Computed values

1. c-Si, carbon at an interstitial site adjacent to a substitutional sulfur impurity, charge +1, spin 1/2, about Cs symmetry, nucleus: S with 1 C at 1.74 Å and 2 Si at 2.26 Å, part of the defect, 1.74 Å from the atom with the most spin: DD-PBE0 on HSE06 geometries (remark: the isotropic part lacks core polarization) isotropic ³³S hyperfine coupling a -4.01 MHz, axial ³³S hyperfine coupling b (A∥ = a + 2b) -0.50 MHz
2. beta-Si3N4 [P63/m], S on N's site, charge -2, spin 1/2, on the N site with 3 Si at a mean 1.74 Å, about C1 symmetry, nucleus: S with 2 Si at 2.21 to 2.22 Å, part of the defect, 2.21 Å from the atom with the most spin: DD-PBE0 on HSE06 geometries (remark: this charge is never the stable one; the isotropic part lacks core polarization) isotropic ³³S hyperfine coupling a 3.81 MHz, axial ³³S hyperfine coupling b (A∥ = a + 2b) 14.4 MHz
3. GaInO<sub>4</sub>Zn [P2/m], oxygen-site sulfur, Ga and Zn ordered in rows, charge +1, spin 1/2, on the O site with 2 Ga and 2 Zn at a mean 2.03 Å, about Cs symmetry, nucleus: S with 2 Ga at 2.25 Å and 2 Zn at 2.27 to 2.46 Å, part of the defect and with the most spin: PBEsol on HSE06 geometries (remark: this charge is never the stable one; the isotropic part lacks core polarization) isotropic ³³S hyperfine coupling a 25.0 MHz, axial ³³S hyperfine coupling b (A∥ = a + 2b) 46.6 MHz